At the ωB97X-D3(BJ) level, gaseous HfCl3(NMe2)⁻ (doublet, anion of: trichloro(dimethylamido)hafnium) shows a q$_{Hirshfeld}$(Hf) of 0.37 e, a Hirshfeld charge per Cl atom of -0.36 e, a Hirshfeld charge on the NMe2 ligand of -0.30 e, a Hirshfeld spin population on the Hf atom of 0.80, a Hirshfeld spin population on each Cl atom of 0.04 and a Hirshfeld spin on the dimethylamide ligand of 0.08.
According to ωB97X-D3(BJ), gaseous HfH(vinyl)3⁻ (doublet, rearranged, anion of: hydridotrivinylhafnium) has a q$_{Hirshfeld}$(Hf) of 0.46 e and a Hirshfeld spin population on the Hf atom of 0.52.
According to ωB97X-D3(BJ), gaseous Hf(OH)4 (name: tetrahydroxohafnium) has a q$_{Hirshfeld}$(Hf) of 0.88 e and a Hirshfeld (stockholder) charge on each hydroxo group of -0.22 e.
At the ωB97X-D3(BJ) level, gaseous Hf(NMe2)(OEt) (name: (dimethylamido)(ethoxo)hafnium) shows a q$_{Hirshfeld}$(Hf) of 0.33 e, a Hirshfeld charge on the NMe2 ligand of -0.15 e and a q$_{Hirshfeld}$(OEt) of -0.18 e.